R8 Si: theory against experiment

Bulk modulus. Calculations give 80.13 GPa with PBE, 81.3 GPa with PET-MAD-S 1.6 (machine-learned potential), 32.94 GPa with CHGNet 0.3.0 (machine-learned potential), 91.1 GPa with Tersoff (force field), 71.99 GPa with GFN1-xTB (tight binding), 86.12 GPa with PBEsol, 88.88 GPa with LDA, 100.1 GPa with SCC-DFTB (tight binding), 87.02 GPa with r2SCAN, 80.52 GPa with PW91, 82.41 GPa with PET-OMAD-S (machine-learned potential), 88.89 GPa with r2SCAN+rVV10, 77.26 GPa with PET-OMat-S (machine-learned potential) and 81.97 GPa with vdW-DF-C09. Experiment gives 108 GPa (Si-XII (r8), pressure derivative fixed at 5, compression).